compound & symmetry & case & theory & remark & result \\
\hline
cubic MoLiRb$_{2}$F$_{6}$ & Fm$\bar{3}$m & at the lattice parameters of Cs$_{2}$LiMoF$_{6}$ & HSE06@PBE & - & net magnetic moment μ 0.30 μ_B/atom \\
monoclinic VLiF$_{5}$ & C2/c & ISPIN = 1 & GGA-PBEsol & doubtful & a 8.146 Å; cell length b 6.572 Å \\
GeBi2Ga2Te7 & P3m1 & at 1.5 GPa & rev-vdW-DF2 & doubtful: the average over energy may be far from the value at the Fermi level itself, and can even change the other way & density of electronic states g(E) within roughly 0.4 eV on either side of the Fermi level 0.374 states/eV per atom \\
tetragonal WZrC & P4$_{2}$/mcm & - & DFT-LDA & doubtful: it includes the strain energy of another functional's geometry & energy difference ΔE with respect to the Ima2 ordered configuration 19.03 meV per atom \\